| formula | space group | system | functional | remark | result |
|---|---|---|---|---|---|
| B-Nb2O5 | C2/c | interstitial W | r2SCAN with HSE06 band edges | a lower state may be missing; spin-orbit coupling matters here, and is left out; less sure for a partly filled d or f shell; an unsure finite-size correction; the host's gap is unsure; the guest may have taken a host atom's site | (+6/+4) defect level above the top of the valence band 2.72 eV; (+6/+4) defect level below the bottom of the conduction band 1.34 eV |
| parallel bilayer of CdI2-type ZnBr2 on HfSe2 sliding from AbC AbC to AbC BcA stacking | - | stacking sequence read from the bottom up, capital letters denote anions, lattice-matched by strain | LDA | not checked against measurements | peak interlayer shear stress out of AbC AbC stacking 362 MPa |
| low-cristobalite SiO₂(101) (single-silanol coverage: 4.9 nm⁻²) | - | loss peak (mostly the O-H stretch of weakly hydrogen-bonded OH bonded to Si; the lower in wavenumber of 2 such) in the infrared difference spectrum (after less before, reacting groups only, field normal to the surface, 20 cm-1 line width) of the step O-HfI3* + NH3 → O-HfI2(NH2)* + HI (earlier: HfI4 binds at O-H and loses I as HI), lateral cell size 1.6 nm² | r2SCAN+rVV10 | not checked against measurements; the product may have lower forms | equivalent single-line IR intensity of the bleach (peak-height basis, per cell) 120 km/mol |
| F-43m ZnTe containing 2.8×10²⁰ cm⁻³ of Br_Te defects (1.56% of Te sites) | - | periodically repeated neutral impurity, at the pure host's r2SCAN+rVV10 lattice constants, SOC not included | r2SCAN | the same calculation in HSE06 missed its lab check | Burstein–Moss shift ΔEBM (undoped host, rigid bands, same electron concentration) 0.534 eV; rigid-band electron optical effective mass of the undoped host at equal carrier density 0.232 m0; unscreened plasmon energy of the undoped host at matched electron density in the rigid-band approximation (RBA) 1.29 eV |
| bare Cu(111) | - | surface Cu atom (bonded to 9 Cu, and to N of the adsorbate; 0.3 Å above the adsorbate-free surface's top heavy atom; one of 2 alike) beside intact adsorbed Hf(NEtMe)4, coverage 0.67 per nm² | r2SCAN+rVV10 | - | shortest Cu–Cu bond 2.55 Å; upper end of the Cu–Cu bond-length range 2.69 Å; Cu(surface)-N(adsorbate) bond distance 2.26 Å |
| clean aluminum (111) surface | - | ordered monolayer of the phosphonic acid C18H39O3P (R-PO(OH)2 → RPO3H* + ½ H2, R = octadecyl) | BEEF-vdW on rev-vdW-DF2 geometries | not checked against measurements; a thicker slab binds a little more weakly; a small difference, which magnifies errors | reaction energy ΔEr per molecule inserted into the monolayer (from 3.63 to 4.15 molecules/nm², negative if downhill) -1.4 eV; reaction energy ΔEr per molecule inserted into the monolayer (from 4.15 to 4.84 molecules/nm², negative if downhill) -3.0 eV |
| amorphous Si₃N₄ surface terminated with 4.3 NH₂ and 4.3 NH groups per nm² | - | band of the rock of NH2 bonded to Si (mixed with the Si-N stretch of NH2 bonded to Si; the lower in wavenumber of 2 such; 3 modes per cell) at the reacting site before the step N-H* + SiMe3(NMe2) → N-SiMe3* + HNMe2, lateral cell size 1.2 nm² | r2SCAN+rVV10 | one small patch, and a learned potential made the glass | relative contribution of the named vibration to the band 70 % |
| polar orthorhombic (Pca21) ZrO2 with Y on 9.38% of the cation sites and V on 9.38% of the cation sites | - | stress-free, one quasi-random Zr26Y3V3O64 cell, uniform polarization reversal with oxygen crossing the cation planes, through Pbcm | LDA | the same calculation in r2SCAN+rVV10 missed its lab check; the polar phase is strongly distorted; real films switch at far lower fields | intrinsic switching field from the maximum slope of the energy path, forward 10.2 MV/cm; backward intrinsic coercive field (maximum-slope estimate from the switching path) 7.9 MV/cm |
| amorphous In-Ga-Zn oxide (In:Ga:Zn = 1:2:1) | - | Ga atom (bonded to 4 O and 1 H; to 4 O without the defect; 1.75 Å from the defect) at an O vacancy with one H 3.9 Å away (charge -1; as H on metal; the missing O was bonded to 1 In, 2 Ga and 1 Zn; the metals nearest to the vacant site are Ga at 1.8 Å, In at 2.0 Å, In at 2.2 Å, Zn at 2.5 Å and In at 3.2 Å) | r2SCAN | not checked against measurements; a learned potential made the glass; the structure isn't a minimum in HSE06; metals trap two of the electrons, and in HSE06 such forms are almost never as stable as charge +1; without the cell's charged background, about 0.2 eV higher per unit of positive charge; with the core hole its sign may differ | initial-state gallium 1s core-electron binding energy minus its mean value in the film without defects -0.29 eV; Ga 1s binding energy shift in the initial-state approximation, relative to the same atom without the defect -0.03 eV |
| the reaction cyclo[CH(SiI2)CHCHCHCH]* → cyclo[CH(SiI)CHCHCHCH]* + I* on Co/Si-terminated CoSi2(110) | - | - | RPBE//rev-vdW-DF2 | not checked against measurements | surface reaction energy ΔE, each adsorbate in its own cell -0.25 eV |
| amorphous 5:1:6 indium-gallium-zinc oxide | - | In atom (bonded to 4 O; to 5 O without the defect; 2.36 Å from the defect) at an O vacancy holding one H (charge +1; as H on metal; the missing O was bonded to 3 In and 1 Ga; nearest metals Ga at 1.7 Å, In at 2.4 Å, In at 2.4 Å, In at 2.8 Å and Zn at 3.5 Å) | HSE06 on r2SCAN geometries | such values missed their lab check, which had only other elements; a learned potential made the glass | ¹¹⁵In nuclear quadrupole coupling constant (C_Q) 280 MHz |
| VSi2 | P6222 | O trapped at a vacancy of V, O next to 3 Si | r2SCAN | not checked against measurements | ZPE-uncorrected E_bind(O_i–vacancy) with attraction taken as positive 1.83 eV; vacancy trapping energy of interstitial oxygen with zero-point correction (positive when trapping is favorable) 1.85 eV |
| amorphous LaAlO3 | - | reaction Al-O + H2 → Al-H + H-O of one molecule with one Al-O bond, at one 1.78 Å bond picked as typical, with the attacked Al bonded to 4 O, and the leaving O to 2 Al and 1 La at angles of 114° and 122° to the bond | PBE0-D3(BJ) on r2SCAN+rVV10 geometries | barely checked against measurements; a learned potential made the glass; other bonds change too; probably about 0.2 eV too low, to judge by coupled cluster on molecules; the search is unsure in glasses with a metal | TS energy (relative to the isolated molecule and bare glass) 2.11 eV |
| corundum (aluminum oxide) | - | C–Zn defect pair (C_O–Zn_Al), charge -1, spin 1, about C1 symmetry, nucleus: Al with 5 O at 1.86 to 1.97 Å and 1 C at 2.07 Å, 2.07 Å from the atom with the most spin | PBEsol on HSE06 geometries | the isotropic part lacks core polarization | a_iso(²⁷Al) 39.9 MHz; axial part b of the aluminum-27 hyperfine interaction (A∥ = A_iso + 2b) 5.69 MHz |
| cluster of 2 aluminum atoms on an octahedrally coordinated (1T) SnS₂ monolayer | - | adsorption only, no surface reaction | HSE06+D3(BJ)//r2SCAN+rVV10 | the same calculation in r2SCAN+rVV10 missed its lab check; rests on an intact structure that is metastable against reacting with the surface | energy change on going from the flat-lying to the heaped or upright form 0.72 eV |
| bilayer of boron phosphide on WSSe (S-W-Se from the bottom) in AbA Bc stacking | - | stacking sequence read from the bottom up, capital letters denote anions, lattice-matched by strain | optB86b-vdW | not checked against measurements | E_VBM − E_vac (top side) -5.214 eV; CBM vs. vacuum (top surface) -4.403 eV |
| La/Sc co-doped BaTiO₃ perovskite (2 La replacing Ba and 2 Sc replacing Ti per 8 f.u.) | - | single SQS realization, stress-free, space group Cm, pseudocubic a ≤ b ≤ c, single-domain, 0 K, fixed-strain (clamped) response | PBEsol | the same calculation in r2SCAN+rVV10 missed its lab check; seems to include a switch that may be irreversible; the cell is polar, so this may be a frozen ferroelectric's response | c-axis relative permittivity between −1 and +1 MV/cm 277; field-induced polarisation along c at 1 MV/cm, stiffer sense 5.46 μC/cm2; energy-storage density W at E = 1 MV/cm (E ∥ c, stiffer polarity) 2.60 J/cm³; field-induced polarization at 1 MV/cm along c (softer field polarity) 43.41 μC/cm2; stored energy density W at E = 1 MV/cm (E ∥ c, softer sense) 6.56 J/cm³ |
| ruthenium aluminide | Pm3̄m, no. 221 | under uniaxial tension along [210], all other stress components relaxed | r2SCAN | past the first instability in r2SCAN | volume strain εV in tension at ε = 17.5% 8.4 %; volume strain εV in tension at ε = 19.1% 9.0 %; volume strain εV in tension at ε = 19.7% 9.3 %; volume strain εV in tension at ε = 20% 9.4 %; volume strain εV in tension at ε = 20.6% 9.4 %; volume strain εV in tension at ε = 21.2% 8.2 % |
| bare W(110) surface | - | surface W atom (bonded to 10 W, and to Co of the adsorbate; level with the adsorbate-free surface's top heavy atom; one of 4 alike) beside the adsorbed product of the step CoCp2 → Co(C5H5)* + C5H5*, adsorption density 0.88 nm⁻² | r2SCAN ΔSCF on r2SCAN+rVV10 geometries | its lab check passed, but had no case like this; the product may have lower forms | W 4f7/2 core-level binding energy (CLBE, Fermi-level reference, aligned to one measured peak) 31.23 eV; tungsten 4f7/2 core-electron binding energy shift (ΔCEBE) from the same level in the substrate -0.16 eV; W 4f7/2 initial-state shift vs. the substrate line -0.10 eV; W 4f7/2 final-state shift vs. the substrate line -0.06 eV |
| amorphous 2:1:3 indium-gallium-zinc oxide | - | O atom (neighbours Zn at 1.94 Å (which has 4 O), In at 2.04 Å (4 O), In at 2.10 Å (5 O); 3.88 Å from the defect) at interstitial H (charge -1; as H on metal; nearest metals Zn at 1.7 Å, In at 1.8 Å, Zn at 2.7 Å, Zn at 2.8 Å and Zn at 3.0 Å) | LAK ΔSCF on r2SCAN geometries | not checked against measurements; a learned potential made the glass; usually not the lowest form at this charge; includes a lasting rearrangement of the glass; without the cell's charged background, about 0.2 eV higher per unit of positive charge | core-electron binding energy shift ΔCEBE of O 1s from the O mean in the defect-free film -0.47 eV |
| uncharged aqueous species [Pb(CH₂N₅)₂(H₂O)₃] | - | roughly square pyramidal, singlet, ligand bound by 2 ring N; ligand, in any protonation state: 5-aminotetrazolate | ωB97M-V/SMD//B3LYP-D4 with no outer waters | - | energy of the highest occupied molecular orbital -8.968 eV; LUMO energy (may be a diffuse state) 0.641 eV; continuum-model energy of solvation -227.4 kJ mol⁻¹; electric dipole moment 23.89 D |
| TiAl | P4/mmm | free-standing 1.14 nm diameter [110] nanowire, indices of the four-atom cell, 18 atoms per repeat, as Al9Ti9 | PBEsol on rescaled r2SCAN geometries | this method missed its lab check on elements' work functions | workfunction ϕ 4.09 eV |
| an O vacancy near the interface of orthorhombic Hf0.5Zr0.5O2(100) on amorphous Al2O3 | - | 0.7 Å into the amorphous Al2O3 from interface 1, at a site bonded to 2 Al + 1 Hf | HSE06 | one site in one model; this method missed its lab check | isotropic 177Hf hyperfine parameter at the most spin-polarized atom in charge state +1 152.9 MHz |
| Ru(101̄0) with 1.1×10¹⁴ cm⁻² F adsorbed on the terrace | - | etch step *RuO2F + *F → RuO2F2(g) (the Ru is an adatom, and takes F from the terrace), lateral cell area of 0.92 nm² | r2SCAN+rVV10 | not checked against measurements; its electronic state is in doubt; r2SCAN+rVV10's magnetism here may be an artefact | product desorption energy 6.05 eV |